{"compound": "Ca2AgPt3", "space_group": "R-3m", "method": "HSE", "DOS near EF (about ±0.2 eV) [states/eV per atom]": 0.423}
{"compound": "Sr3Y2MoO9", "space_group": "No. 164", "system": "fixed Ba3Y2MoO9 cell", "method": "HSE", "calculated direct gap Eg,dir [eV]": 3.315}
{"compound": "L21 MnIr2Ga", "method": "GGA-PBEsol", "stiffness matrix element C12 [GPa]": 222.8, "stiffness matrix element C44 [GPa]": 146.4, "largest local spin magnetic moment μ_spin [μB]": 3.341, "VRH Poisson's ratio": 0.334, "longitudinal sound velocity vl (polycrystalline) [km s⁻¹]": 4.974, "transverse acoustic velocity vT in polycrystalline form [km s⁻¹]": 2.485}
{"compound": "CaLa2MnO6", "space_group": "R-3", "method": "optPBE-vdW", "largest local spin magnetic moment μ_spin [μB]": 2.715}
{"compound": "Tl3WO3F3", "space_group": "No. 146", "method": "TASK", "remark": "doubtful", "orientationally averaged effective hole mass (harmonic average) [m_0]": 3.837}
{"compound": "NbAs6O12", "space_group": "No. 148", "method": "GGA-PBEsol", "ΔEf [eV per atom]": -1.48}
{"compound": "TaNbN2", "space_group": "No. 6", "system": "ordered Pm structure with 42% unlike-atom pairs", "method": "HSE", "calculated band-gap energy [eV]": 0.00}
{"compound": "hcp Al", "space_group": "No. 194", "system": "under uniaxial strain of +1.6% in the [0001] direction", "method": "DFT-LDA", "remark": "doubtful: the k-mesh, or the interpolation on it, may be too coarse", "E_strained − E_unstrained [meV per atom]": 2.475, "σ (uniaxial, tension positive) [GPa]": 2.469}
{"compound": "CsZn2I5", "space_group": "C2", "method": "HSE", "bulk modulus K [GPa]": 6}
{"compound": "Ta4CO2N", "space_group": "No. 123", "method": "MACE-MPA-0 (machine-learned potential)", "remark": "doubtful: it relaxed to a cell whose proportions differ from the given one's by over 8%", "mean atomic volume [Å^3/atom]": 11.3}
{"compound": "CuGa2AsSe2", "space_group": "No. 119", "method": "EV93", "median of the energy distribution of optical transitions [eV]": 3.998}
{"compound": "Tl2SnF2Cl4", "space_group": "C2/m", "system": "+2% biaxial strain in the (001) plane", "method": "r2SCAN+rVV10", "longest Tl bond length in the first coordination shell [Å]": 2.899, "εzz (z normal to the (001) plane) [%]": -2.274}